Calculated properties

rev-vdW-DF2//r²SCAN+rVV10 run on HfF4(-111), ligand transfer F* + Si(CH3)4 → CH3* + SiF(CH3)3, which hands CH3 to a top Hf atom (originally bonded to 6 F), 1.78 nm² cell (remark: r2SCAN+rVV10 missed its lab check on barriers) finished: activation barrier (from the adsorbed state) = 1.41 eV, transition-state energy (relative to the separated reactants) = 1.12 eV, reverse barrier (from the adsorbed products) = 0.78 eV, overall barrier (largest rise from any state to a later one, desorption included) = 1.41 eV
r²SCAN run on TaN (P-6m2), Au on Ta's site, rich limits set by the pure elements or spontaneous vacancies, ignoring other compounds (remark: not checked against measurements) finished: solution energy (Ta-rich, Au from bulk Au) = 5.97 eV, solution energy (N-rich, Au from bulk Au) = 3.32 eV
r²SCAN+rVV10 run on single W adatom on a single pseudomorphic layer of Ru on Pt(111) (remark: not checked against measurements; the adatom is metastable, as it's lower once it enters or rearranges the surface; the program warned about an electronic state; the slab's magnetism may be an artefact; the added element's arrangement is assumed) finished: hopping diffusion barrier in the easiest direction = 0.445 eV, barrier for exchange with a surface atom = 0.707 eV
G0W0@ωB97X-D3(BJ)//ωB97X-D3(BJ) run on gaseous Cu(hfac)2, name: bis(hexafluoroacetylacetonato)copper (remark: not checked against measurements) finished: binding energy of occupied level 19 (counted from the highest, with levels of like energy grouped) = 15.2 eV, binding energy of occupied level 20 (counted from the highest, with levels of like energy grouped) = 15.3 eV, binding energy of occupied level 21 (counted from the highest, with levels of like energy grouped) = 15.6 eV, binding energy of occupied level 22 (counted from the highest, with levels of like energy grouped) = 15.7 eV, binding energy of occupied level 23 (counted from the highest, with levels of like energy grouped) = 15.7 eV, binding energy of occupied level 24 (counted from the highest, with levels of like energy grouped) = 15.9 eV
ωB97M-V/SMD//B3LYP-D4 run on the aqueous oxidation of the Zn-Se bond of Zn(OH)(H2O)2-SeH (a cluster model of ZnSe) by H2O2, 3 further explicit waters, etchant at 1 mol/L, multistep oxidation (remark: this method missed its lab check; probably too high, as this functional overestimates saddles with a long O-O bond; the metal has fewer neighbors than in many solids, so may react far more easily than its film; the metal may hold too few waters; ωB97M-V's barriers on metals are below measured ones) finished: gas-phase electronic part of the Gibbs energy barrier at 25 °C = 125.9 kJ/mol, continuum solvation part of the Gibbs energy barrier at 25 °C = 0.5 kJ/mol, zero-point part of the Gibbs energy barrier at 25 °C = -9.8 kJ/mol, thermal enthalpy part of the Gibbs energy barrier at 25 °C = 0.7 kJ/mol, entropic (-TΔS) part of the Gibbs energy barrier at 25 °C = -0.3 kJ/mol
HSE06 on r²SCAN geometries run on amorphous oxide with a metal composition of In:Ga:Zn = 2:1:3, In atom (bonded to 5 O; to 6 O without the defect; 2.66 Å from the defect) at an O vacancy (charge +2; the missing O was bonded to 2 In and 1 Zn; nearest metals Zn at 2.4 Å, Zn at 2.6 Å, In at 2.7 Å, In at 3.0 Å and In at 3.1 Å) (remark: such values missed their lab check, which had only other elements; a learned potential made the glass) finished: quadrupole coupling C_Q of ¹¹⁵In = 322 MHz
r²SCAN+rVV10 run on densified glassy SiO₂, reaction Si-O + HCl → Si-Cl + H-O of one molecule with one Si-O bond, attack at the Si of one SiO4 unit, 1.62 Å bond taken as typical, leaving O shared by 2 Si with a bridging angle of 139° (remark: barely checked against measurements; the glass is a bond-switching model; probably about 0.2 eV too low, to judge by coupled cluster on molecules; the attacked bond doesn't fully break) finished: transition-state energy (relative to the free gas and the empty glass) = 2.17 eV, activation barrier (from the molecule's lowest state beside the bond) = 1.46 eV
r²SCAN ΔSCF on r²SCAN+rVV10 geometries run on hydroxylated monoclinic HfO₂(001) surface (7.6 bridging OH/nm²), surface O atom (bonded to 2 Hf, and to N of the adsorbate; accepting an H bond from O; 0.2 Å below the adsorbate-free surface's top heavy atom) beside reacted NF3 (split into NO (with O from the slab, on O) and 3 × F (on Hf)), at a coverage of 0.95/nm² (remark: its lab check passed, but had no case like this; other products may be lower; less sure, as electrons probably drifted into a level that the hole pulls down) finished: core-level O 1s binding energy (from the vacuum level of the adsorbate-free surface, calibrated to one measured line) = 536.74 eV, core-level O 1s binding-energy shift (relative to the substrate's own line) = 1.43 eV, final-state (screening) part of the O 1s shift (relative to the substrate's own line) = 0.10 eV
rev-vdW-DF2 run on single Pb atom on unsupported 1H-phase TaS₂ monolayer with one substitutional O at an upper-face S site (remark: the same calculation in r2SCAN+rVV10 missed its lab check) finished: binding energy (at its deepest site, against the free atom, positive if bound) = 3.81 eV, energy relative to the free atom (at the transition state for passing through) = 1.29 eV, energy relative to bulk Pb (at its deepest site) = -0.66 eV, energy relative to bulk Pb (at the transition state for passing through) = 4.44 eV, energy relative to an adatom on the pristine sheet (at its deepest site) = -0.02 eV, energy relative to an adatom on the pristine sheet (at the transition state for passing through) = 5.08 eV
HISS run on an O vacancy near the interface of HfO2/SiO2 on Si0.75Ge0.25(001) strained to Si, 2.8 Å into the amorphous SiO2 from interface 1, the upper (001) face of Si0.75Ge0.25 against SiO2, at a site bonded to 2 Si, Fermi level at the VBM of Si0.75Ge0.25, against O2 molecules (remark: one site in one model; not checked against measurements) finished: formation energy (charge 0) = 6.64 eV
optB86b-vdW run on bilayer of GaSe-type Ga2SSe (S-Ga-Ga-Se from the bottom) on GaS in AbbA CaaC stacking, sites labeled bottom to top, uppercase for anions and lowercase for cations, strained to the same lattice parameter (remark: not checked against measurements; sensitive to the choice of valence shells) finished: energy relative to AbbA BccB stacking = 0.24 meV per unit cell, interlayer spacing between the facing atomic planes = 3.112 Å
r²SCAN run on amorphous oxide with a metal composition of In:Ga:Zn = 1:2:1, O atom (bonded to 1 In, 2 Ga and 1 Zn; 3.84 Å from the defect) at an O vacancy (charge +2; the missing O was bonded to 1 In and 2 Zn; nearest metals Zn at 2.0 Å, In at 2.0 Å, Zn at 2.1 Å, Ga at 3.5 Å and In at 3.7 Å) (remark: not checked against measurements; a learned potential made the glass; includes a lasting rearrangement of the glass; without the cell's charged background, about 0.2 eV higher per unit of positive charge; with the core hole its sign may differ) finished: initial-state O 1s binding-energy shift (relative to its element's mean in the defect-free film) = 0.49 eV, initial-state O 1s binding-energy shift (relative to the same atom without the defect) = 0.28 eV
r²SCAN run on C vacancy with added 4 H near the interface of SiO2 on the polar faces of 4H-SiC, 4H-SiC(0001) Si-face/SiO₂, interface no. 1, 3.8 Å on the semiconductor side (remark: one site in one model; not checked against measurements) finished: binding energy (positive if bound) relative to 4 free H atoms (charge +2 before and after) = 8.18 eV, binding energy (positive if bound) relative to 4 free H atoms (charge +1 before and after) = 8.12 eV, binding energy (positive if bound) relative to 4 free H atoms (charge 0 before and after) = 10.12 eV, binding energy (positive if bound) relative to 4 free H atoms (Fermi level at the VBM of 4H-SiC) = 8.18 eV, binding energy (positive if bound) relative to 4 free H atoms (Fermi level at mid-gap of 4H-SiC) = 10.11 eV, binding energy (positive if bound) relative to 4 free H atoms (Fermi level at the CBM of 4H-SiC) = 9.21 eV
ωB97M-V//r²SCAN+rVV10 run on (112̄0) facet of α-AlF₃, reaction Al* + 3 F* + Zn(C2H5)2(g) → Al vacancy + AlF2(C2H5)(g) + ZnF(C2H5)(g) at a top Al atom (originally bonded to 5 F), 1.39 nm² surface cell (remark: r2SCAN+rVV10 missed its lab check on which materials etch) finished: overall reaction energy per atom removed = 4.59 eV
r²SCAN+rVV10 with HSE06 band edges run on monoclinic As2Se3 (P21/c), W on As's site, on the 4e site with 3 Se neighbours at a mean 2.43 Å (remark: a lower state may be missing; spin-orbit coupling matters here, and is left out; less sure for a partly filled d or f shell) finished: transition level above valence band (+2/0) = 0.63 eV, transition level below conduction band (+2/0) = 1.37 eV, transition level above valence band (0/-1) = 1.38 eV, transition level below conduction band (0/-1) = 0.62 eV
GGA-PBEsol run on 8-formula-unit SrZrO₃ perovskite supercell with 1 Ga substituted for Zr and 1 F for O, lowest-energy configuration found, zero stress, space group P1, pseudocubic axes with a ≤ b ≤ c (remark: not checked against measurements; the cell is polar, so this may be a frozen ferroelectric's response; includes local shifts around the defects) finished: ionic polarization from formal charges = 1.4 μC/cm²
HSE run on Bi₃SbTe₆ (R3̄m, #166), Sn at the Te position (Sn(Te)), at the 6c lattice site of an ordered alloy, surrounded by 3 bismuth atoms averaging 3.07 Å from the site (remark: spin-orbit coupling matters here, and is left out; this method missed its lab check) finished: transition level above valence band (0/-2) = 0.31 eV, transition level below conduction band (0/-2) = 0.41 eV
DD-PBE0 on HSE06 geometries run on monoclinic Ga₂O₃, S at the O position complexed with C at the O position (S(O)–C(O)), charge +1, spin 1/2, on the O site with 3 Ga at a mean 1.91 Å and the O site with 3 Ga at a mean 1.91 Å, about C1 symmetry, nucleus: Ga with 3 O at 1.82 to 1.88 Å and 1 C at 1.94 Å, 1.94 Å from the atom with the most spin (remark: this charge is never the stable one) finished: quadrupole coupling eQVzz/h of ⁶⁹Ga = -31.5 MHz, net spin on the atom (in its Voronoi cell) = 0.009 electrons
RPBE//rev-vdW-DF2 run on reaction Ir(EtCp)(cod)* + O* → Ir(cyclo[CCH2CH2CHCHCH2CH2CH])(EtCp)* + OH* on Ir(111) precovered with 5.0 O per nm², 1.61 nm² cell, cod: 1,5-cyclooctadiene (remark: a lower path, on which other bonds change too, may exist; only an estimate, as no saddle converged) finished: activation barrier from the separately adsorbed reactants = 1.74 eV
HSE06 + one-dimensional multiphonon theory run on zinc-blende GaAs (F4̄3m, #216), H interstitial complexed with the Ga vacancy (Hᵢ–V(Ga)), spin magnetic moments of 2 and 1 μB in charge states 0 and -1, respectively (remark: the spin is unsure; from an extrapolated curve; near or past the s-wave limit, so it only shows fast capture; such values missed their lab check badly, and real capture can be far faster) finished: direct multiphonon capture cross-section at 300 K (hole capture at charge -1) = 2.6e-13 cm², direct multiphonon capture cross-section at 150 K (hole capture at charge -1) = 6.9e-13 cm², direct multiphonon capture cross-section at 450 K (hole capture at charge -1) = 1.5e-13 cm², direct multiphonon capture coefficient at 300 K (hole capture at charge -1) = 4e-06 cm³/s, activation energy of the capture cross-section near 300 K (hole capture at charge -1) = -0.04 eV
r²SCAN ΔSCF on r²SCAN+rVV10 geometries run on (101̄0) surface of AlN with one OH group bound to each outermost aluminum atom and one hydrogen atom to each outermost nitrogen atom, N atom (in C8H25HfN4; bonded to H, 2 C and Hf) of reacted Hf(NMe2)4 (split into C6H18HfN3 (on O) and C2H7N (with H from the slab, with no bond to the surface)), at a coverage of 1.08/nm² (remark: its lab check passed, but had no case like this; the surface is metastable, as it has a lower form; other products may be lower) finished: core-level N 1s binding energy (from the vacuum level of the adsorbate-free surface, calibrated to one measured line) = 404.19 eV, core-level N 1s binding-energy shift (relative to the substrate's own line) = 2.41 eV, initial-state part of the N 1s shift (relative to the substrate's own line) = 1.28 eV, final-state (screening) part of the N 1s shift (relative to the substrate's own line) = 1.13 eV
DD-RSH-CAM run on ordered inverse spinel Zn₂SnO₄ (P4₁22, #91), Ba at the Zn position (Ba(Zn)), substitutional on Wyckoff letter c (multiplicity 4), oxygen coordination number 4, mean neighbour distance 1.99 Å finished: highest stable charge = 2 e, lowest stable charge = 0.00 e
optB88-vdW//rev-vdW-DF2 run on Hf(N(CH3)2)2CpN adsorbed on Hf/N-terminated HfN(100) (remark: the same calculation in rev-vdW-DF2 missed its lab check) finished: formation energy (against Hf(s), CH4(g), NH3(g) and H2(g)) = 3.70 eV
RPBE//rev-vdW-DF2 run on CH₃CHCHC(CH₃)O* → CH₃CCHC(CH₃)O* + H* on Co/Si-terminated CoSi₂(110) finished: activation barrier from the adsorbed reactant = 0.99 eV, energy of the transition state relative to the gas-phase reactant = 0.28 eV